Computed values

| Compound | Symmetry | Case | Theory | Remark | Result |
|---|---|---|---|---|---|
| monoclinic Cu2SiSe3 | Cc, no. 9 | - | r²SCAN+rVV10 | - | E_form -0.3 eV/atom |
| orthorhombic Rh-Pb-Bi compound RhPbBi | Fmmm, no. 69 | - | r2SCAN | - | volume 23 A^3/atom |
| triclinic Ta2Mo16H3Te24 | P-1, no. 2 | - | r2SCAN | - | E_form -0.3 eV/atom |
| Sc2SiSb | Cmcm | (010) surface | r2SCAN | - | workfunction 4.5 eV |
| tetragonal Pr8CoV3O16(AsO4)4 | I-4, no. 82 | - | HSE06 | 4f levels left out | computed energy band gap 2.9 eV |
| triclinic W7PoO24 | P-1, no. 2 | - | r²SCAN+U | - | E_form -2.0 eV/atom |
| cubic (NH4)3CsSn4Cl12 | I23, no. 197 | - | r²SCAN+rVV10 | - | magnetization M 0.0 μB/atom |
| tetragonal strontium gallium telluride SrGa2Te4 | I422, no. 97 | - | r²SCAN+rVV10 | - | shear modulus 18 GPa; modulus of elasticity 45 GPa |
| monoclinic K2MoO3(SO4) | Cc, no. 9 | - | r2SCAN | - | shear modulus 12 GPa; modulus of elasticity 30 GPa |
| orthorhombic Y-Ni-Cu compound Y5Ni10Cu2 | Imm2, no. 44 | spin-unpolarized | r2SCAN | - | E_form -0.3 eV/atom |
| rhombohedral sodium magnesium boride Na2MgB4 | R-3m, no. 166 | (0001) surface plane | r2SCAN | - | workfunction 3.6 eV |
| beta-LiPb | - | - | r2SCAN | - | shear modulus 11 GPa; modulus of elasticity 29 GPa |
| orthorhombic strontium hafnium oxide Sr2HfO4 | Pbam, no. 55 | (1 1 1) surface plane | r2SCAN | - | surface energy σ 0.9 J/m² |
| tetragonal Th2O2TeS | P4/nmm, no. 129 | - | r²SCAN+rVV10 | - | volume 20 A^3/atom |
| hexagonal palladium tin silicide Pd6SnSi2 | P-6, no. 174 | (11-21) surface plane | r2SCAN | on the PdSnSi side of (11−21), nearest to Pd and Si | dissociation barrier of adsorbed CO2 (r2SCAN) 0.52 eV; ETS(CO2 dissociation, r²SCAN) 0.40 eV; final-state energy for CO2 dissociation onto adjacent sites (r2SCAN) 0.18 eV |
| orthorhombic Ra2PO2N2H | Pnma, no. 62 | - | r²SCAN+rVV10 | - | shear modulus 41 GPa; modulus of elasticity 105 GPa |
| orthorhombic Mn-Ir compound MnIr2 | Cmcm, no. 63 | (0 1 0) surface plane | r2SCAN | - | workfunction 5.0 eV |
| HfWC | P3m1 | - | r2SCAN | - | bulk modulus 248 GPa |
| tetragonal mercury beryllium rhodium selenide Hg32Be7RhSe40 | P-4, no. 81 | - | r²SCAN+rVV10 | - | volume 26 A^3/atom |
| monoclinic tin selenide SnSe5 | C2/m, no. 12 | - | the study of doping limits (r²SCAN+rVV10, against HSE06's band edges) | - | E_CBM − E_pin for n-type doping -0.44 eV; p-type pinning energy relative to the VBM 0.46 eV |
| tetragonal rubidium gadolinium scandium oxide Rb3GdSc2O6 | I-42d, no. 122 | (1 0 5) surface plane | r2SCAN | - | surface energy σ 0.9 J/m² |
| tetragonal Zr2SbO2 | I4/mmm, no. 139 | - | r2SCAN | - | volume 16 A^3/atom |
| CsGaBr3 | Fm-3m | - | HSE06+D3 | - | computed energy band gap 1.4 eV |
| cubic lithium nitride | Pm-3n, no. 223 | - | HSE06 | - | magnetization M 0.0 μB/atom |